amorphous InGaZnO4 quenched at 3 K/ps, O atom (neighbours Ga at 1.84 Å (which has 4 O), Ga at 1.91 Å (5 O), Zn at 2.09 Å (4 O), In at 2.65 Å (6 O); 2.54 Å from the defect) at interstitial H (charge -1; as H on metal; nearest metals Zn at 1.8 Å, Zn at 2.0 Å, Ga at 2.0 Å, Ga at 2.8 Å and Zn at 3.1 Å) by r2SCAN (remark: not checked against measurements; a learned potential made the glass; usually not the lowest form at this charge; without the cell's charged background, about 0.2 eV higher per unit of positive charge; with the core hole its sign may differ) -> initial-state O 1s binding-energy shift (relative to its element's mean in the defect-free film) -0.55 eV, initial-state O 1s binding-energy shift (relative to the same atom without the defect) -0.59 eV
a-In–Ga–Zn–O with cation ratio In:Ga:Zn = 1:1:4, O atom (bonded to 1 In and 3 Zn; 3.11 Å from the defect) at an O vacancy holding one H (charge -1; as H on metal; the missing O was bonded to 4 Zn; nearest metals Zn at 1.9 Å, Zn at 2.1 Å, Zn at 2.1 Å, Zn at 2.8 Å and Zn at 3.0 Å) by r2SCAN (remark: not checked against measurements; a learned potential made the glass; it may ionize in a larger cell; metals trap two of the electrons, and in HSE06 such forms are almost never as stable as charge +1; without the cell's charged background, about 0.2 eV higher per unit of positive charge; with the core hole its sign may differ) -> initial-state O 1s binding-energy shift (relative to its element's mean in the defect-free film) 0.23 eV, initial-state O 1s binding-energy shift (relative to the same atom without the defect) 0.04 eV
amorphous InGaO_x (In/Ga = 1/5), O atom (bonded to 3 Ga; 2.81 Å from the defect) (the higher in shift of 2 such) at interstitial H (charge +1; as a hydroxyl; nearest metals Ga at 2.5 Å, Ga at 2.5 Å, Ga at 2.7 Å, Ga at 2.8 Å and Ga at 3.1 Å) by r2SCAN (remark: not checked against measurements; a learned potential made the glass; without the cell's charged background, about 0.2 eV higher per unit of positive charge; with the core hole its sign may differ) -> initial-state O 1s binding-energy shift (relative to its element's mean in the defect-free film) 0.26 eV, initial-state O 1s binding-energy shift (relative to the same atom without the defect) 0.46 eV
a-In–Ga–Zn–O with cation ratio In:Ga:Zn = 1:3:6, O atom (bonded to 4 Zn; to 3 Zn without the defect; 3.11 Å from the defect) at an O vacancy holding two H (charge 0; as two H on metals; the missing O was bonded to 1 Ga and 3 Zn; nearest metals Zn at 2.0 Å, Zn at 2.1 Å, Ga at 2.6 Å, Zn at 2.8 Å and Zn at 3.3 Å) by r2SCAN (remark: not checked against measurements; a learned potential made the glass; with the core hole its sign may differ) -> initial-state O 1s binding-energy shift (relative to its element's mean in the defect-free film) -0.22 eV, initial-state O 1s binding-energy shift (relative to the same atom without the defect) 0.10 eV
glassy In2O3, O atom (bonded to 4 In; 3.80 Å from the defect) (the lower in shift of 2 such) at interstitial H (charge -1; as a hydroxyl; nearest metals In at 2.9 Å, In at 2.9 Å, In at 2.9 Å, In at 3.0 Å and In at 3.0 Å) by r2SCAN (remark: not checked against measurements; a learned potential made the glass; it may ionize in a larger cell; metals trap two of the electrons, and in HSE06 such forms are almost never as stable as charge +1; includes a lasting rearrangement of the glass; without the cell's charged background, about 0.2 eV higher per unit of positive charge; with the core hole its sign may differ) -> initial-state O 1s binding-energy shift (relative to its element's mean in the defect-free film) 0.32 eV, initial-state O 1s binding-energy shift (relative to the same atom without the defect) -0.10 eV
a-In–Ga–Zn–O with cation ratio In:Ga:Zn = 2:1:2, O atom (bonded to 3 In and 1 Ga; 3.28 Å from the defect) at an O vacancy holding two H (charge 0; as two H on metals; the missing O was bonded to 1 In, 1 Ga and 2 Zn; nearest metals Zn at 2.0 Å, Zn at 2.0 Å, Ga at 2.5 Å, In at 2.8 Å and Zn at 3.1 Å) by r2SCAN (remark: not checked against measurements; a learned potential made the glass; includes a lasting rearrangement of the glass; with the core hole its sign may differ) -> initial-state O 1s binding-energy shift (relative to its element's mean in the defect-free film) 0.01 eV, initial-state O 1s binding-energy shift (relative to the same atom without the defect) 0.16 eV
amorphous In-Ga oxide (In:Ga = 3:1), O atom (neighbours In at 2.10 Å (which has 5 O), In at 2.16 Å (5 O), In at 2.22 Å (6 O); 3.62 Å from the defect) at an O vacancy holding one H (charge -1; as H on metal; the missing O was bonded to 3 In and 1 Ga; nearest metals In at 2.0 Å, Ga at 2.1 Å, In at 2.5 Å, In at 3.3 Å and In at 3.6 Å) by r2SCAN (remark: not checked against measurements; a learned potential made the glass; it may ionize in a larger cell; metals trap two of the electrons, and in HSE06 such forms are almost never as stable as charge +1; includes a lasting rearrangement of the glass; without the cell's charged background, about 0.2 eV higher per unit of positive charge; with the core hole its sign may differ) -> initial-state O 1s binding-energy shift (relative to its element's mean in the defect-free film) -0.12 eV, initial-state O 1s binding-energy shift (relative to the same atom without the defect) -0.76 eV
amorphous InZnO_x (In/Zn = 1/5), O atom (of a hydroxyl; neighbours Zn at 2.00 Å (which has 3 O), Zn at 2.03 Å (4 O), Zn at 2.08 Å (5 O); H at 1.008 Å; 1.01 Å from the defect) at interstitial H (charge -1; as a hydroxyl; nearest metals Zn at 2.3 Å, Zn at 2.3 Å, Zn at 2.6 Å, Zn at 2.7 Å and Zn at 2.9 Å) by r2SCAN (remark: not checked against measurements; a learned potential made the glass; it may ionize in a larger cell; metals trap two of the electrons, and in HSE06 such forms are almost never as stable as charge +1; without the cell's charged background, about 0.2 eV higher per unit of positive charge; with the core hole its sign may differ) -> initial-state O 1s binding-energy shift (relative to its element's mean in the defect-free film) 0.14 eV, initial-state O 1s binding-energy shift (relative to the same atom without the defect) 0.12 eV